| compound | space group | method | result |
|---|---|---|---|
| C13H19N3O5 | No. 4 | r2SCAN+rVV10 | electron mass (along b) 7.0 m_e; electron mass (along a) 8.2 m_e |
| MgZr3N4 | No. 139 | r2SCAN | absorption of a small sphere in water (400 to 700 nm) 38 μm²/μm³; absorption of a small sphere in water (700 to 1350 nm) 5.3 μm²/μm³ |